Li2TlGaSe4 (space group I-42m), +4.5% shear strain between [001] and [110]
functional: HSE
CBM effective mass: 0.17 mₑ

Ba<sub>2</sub>ScBiO<sub>6</sub> (space group Fm-3m)
functional: GGA-PBEsol
cell volume per atom: 14.6 Å³/atom

Sc<sub>4</sub>Se (space group Cmce)
functional: r²SCAN
cell volume per atom: 24.7 Å³/atom

Sr<sub>2</sub>Ca<sub>2</sub>SiGe (space group Imma)
functional: GGA-PBEsol
remark: doubtful: the gap is so narrow that the bands may be inverted
directionally averaged hole effective mass (harmonic mean): 0.267 mₑ

HfSn3S6Se2 (space group P3m1), -3% biaxial strain in the (10-10) plane
functional: HSE03
calculated bandgap: 0.67 eV

n-butane (C<sub>4</sub>H<sub>10</sub>), at 3 GPa
functional: HISS
remark: doubtful
CBM effective mass: 1.80 mₑ

NpNi<sub>2</sub>Sn<sub>2</sub> (space group I4/mmm)
functional: DFT-LDA
magnetic moment per atom: 0.39 μB/atom

FePd<sub>6</sub>Sb (space group P4/mmm), +3% biaxial strain in the (001) plane, other dimensions held
functional: GGA-PBEsol
DOS near E<sub>F</sub> (about ±0.2 eV): 0.678 states/eV per atom
spin polarization around the Fermi energy: -40.57 %
max. atomic spin moment m<sub>s</sub>: 3.490 μB
energy difference ΔE with respect to the unstrained lattice: 30.88 meV atom⁻¹
mean in-plane stress (negative in compression): 10.15 GPa

HfTiO4 (space group P-421m), -0.5% biaxial strain in the (001) plane
functional: GGA-PBEsol
minimum optical phonon frequency ω<sub>min</sub> at the Γ point (imaginary modes negative): 79.84 cm^-1
relative permittivity ε<sub>r</sub> (electronic contribution, averaged over directions): 6.170
static refractive index n(0) averaged over directions: 2.484
birefringence (n<sub>e</sub> − n<sub>o</sub>): 0.136
experiment: HfTiO4 (orthorhombic, Pbcn): refractive index 2.08 (film, at 550 nm, as deposited, XPS Hf:Ti 0.48:0.52)

ZnAs<sub>2</sub>F<sub>12</sub> (space group P-1), at 6 GPa
functional: HSE06+D3(BJ)
calculated bandgap: 7.07 eV

Sr<sub>3</sub>Pb<sub>2</sub>O<sub>7</sub> (space group I4/mmm)
functional: LAK
remark: doubtful
directionally averaged hole effective mass (harmonic mean): 1.054 mₑ

Fe<sub>2</sub>Ni (space group P-3m1), -3% biaxial strain in the (11-20) plane
functional: GGA-PBEsol
calculated bandgap: 0.00 eV

BaLi<sub>4</sub>Sb<sub>2</sub> (space group R-3m)
functional: GGA-PBEsol
E<sub>f</sub>: -0.79 eV per atom

TiCu<sub>3</sub>Al (space group Cmcm)
functional: MACE-MPA-0 (machine-learned potential)
remark: without LO-TO splitting
highest-frequency Γ mode without LO–TO splitting: 295 cm^-1

CaOF (space group C2/m)
functional: PBEsol+D3
E<sub>f</sub>: -3.04 eV per atom

Pt<sub>3</sub>PdIn<sub>2</sub> (space group P4/mmm)
functional: PET-MAD-S 1.6 (machine-learned potential)
remark: doubtful: the cell is unstable against strain in DFT
incompressibility: 157 GPa

Ag<sub>2</sub>CdSiSeTe<sub>3</sub> (space group Cm), Cm order with 50% unlike pairs
functional: HSE
cell volume per atom: 30.1 Å³/atom

Zn<sub>4</sub>AlGaO<sub>7</sub> (space group P6<sub>3</sub>/mmc)
functional: HSE
calculated E<sub>g</sub>^dir: 3.036 eV

Pd<sub>3</sub>Ni<sub>4</sub> (space group Immm)
functional: MACE-MPA-0 (machine-learned potential)
remark: without LO-TO splitting
highest-frequency Γ mode without LO–TO splitting: 222 cm^-1

Sr2VInAl2S8 (space group P-42m)
functional: DFT-LDA
magnetic moment per atom: 0.14 μB/atom

RuCu<sub>2</sub> (space group Cmcm)
functional: MACE-MPA-0 (machine-learned potential)
G<sub>VRH</sub>: 53.95 GPa
Hill-averaged Young's modulus: 147.2 GPa
ν<sub>VRH</sub>: 0.364
v<sub>L</sub> (polycrystal): 5.036 km s⁻¹
speed of sound (shear waves, polycrystal): 2.327 km s⁻¹
Debye temperature derived from elastic moduli: 334.7 K

GaCoF6 (space group R-3)
functional: WC
remark: doubtful: it includes the strain energy of another functional's geometry
E<sub>f</sub>: -2.09 eV per atom

Ba2FePbO6 (space group Fm-3m), at 3 GPa
functional: PBEsol+U
remark: not the ground state
cell volume per atom: 13.5 Å³/atom

LaIrPdSb2 (space group P4/nmm)
functional: HSE
DOS near E<sub>F</sub> (about ±0.2 eV): 0.312 states/eV per atom